First-principles data

Ga₄SnSb₂Te (#121) by r2SCAN's bands fitted to HSE06's (with spin-orbit coupling) -> band-gap energy of the bands employed, from HSE06 with spin-orbit coupling (SOC) 0.63 eV
Zr3Ni3Sb4 (I-43d) by r2SCAN's bands fitted to HSE06's (with spin-orbit coupling) -> band-gap energy of the bands employed, from HSE06 with spin-orbit coupling (SOC) 0.55 eV
Sr₂La₂O₅ (#64) by r2SCAN's bands fitted to HSE06's (with spin-orbit coupling) -> band-gap energy of the bands employed, from HSE06 with spin-orbit coupling (SOC) 4.91 eV
ordered ZnSe₀.₂₅S₀.₇₅ (#31) by r2SCAN's bands fitted to HSE06's (with spin-orbit coupling) -> band-gap energy of the bands employed, from HSE06 with spin-orbit coupling (SOC) 3.16 eV
La3AgSnS7 (P63) by r2SCAN's bands fitted to HSE06's (with spin-orbit coupling) -> band-gap energy of the bands employed, from HSE06 with spin-orbit coupling (SOC) 2.92 eV
SrSn3Se4 (Pm) by r2SCAN's bands fitted to HSE06's (with spin-orbit coupling) -> band-gap energy of the bands employed, from HSE06 with spin-orbit coupling (SOC) 0.83 eV
BiRhSe (#198) by r2SCAN's bands fitted to HSE06's (with spin-orbit coupling) -> band-gap energy of the bands employed, from HSE06 with spin-orbit coupling (SOC) 0.54 eV
ZrSnO₃ (#148) by r2SCAN's bands fitted to HSE06's (with spin-orbit coupling) -> band-gap energy of the bands employed, from HSE06 with spin-orbit coupling (SOC) 3.14 eV
Ag₂ZnGeTe₄ (#82) by r2SCAN's bands fitted to HSE06's (with spin-orbit coupling) -> band-gap energy of the bands employed, from HSE06 with spin-orbit coupling (SOC) 0.86 eV
Cu₂MgSiTe₄ (#121) by r2SCAN's bands fitted to HSE06's (with spin-orbit coupling) -> band-gap energy of the bands employed, from HSE06 with spin-orbit coupling (SOC) 1.45 eV
AgScSe2 (P-3m1) by r2SCAN's bands fitted to HSE06's (with spin-orbit coupling) -> band-gap energy of the bands employed, from HSE06 with spin-orbit coupling (SOC) 1.38 eV
IrSbTe (#198) by r2SCAN's bands fitted to HSE06's (with spin-orbit coupling) -> band-gap energy of the bands employed, from HSE06 with spin-orbit coupling (SOC) 1.22 eV
BaV₂O₆ (#60) by r2SCAN's bands fitted to HSE06's (with spin-orbit coupling) -> band-gap energy of the bands employed, from HSE06 with spin-orbit coupling (SOC) 3.47 eV
PtGeSe (#29) by r2SCAN's bands fitted to HSE06's (with spin-orbit coupling) -> band-gap energy of the bands employed, from HSE06 with spin-orbit coupling (SOC) 0.91 eV
orthorhombic InS by r2SCAN's bands fitted to HSE06's (with spin-orbit coupling) -> band-gap energy of the bands employed, from HSE06 with spin-orbit coupling (SOC) 1.82 eV
sulvanite-type Cu₃TaS₄ (#215) by r2SCAN's bands fitted to HSE06's (with spin-orbit coupling) -> band-gap energy of the bands employed, from HSE06 with spin-orbit coupling (SOC) 2.89 eV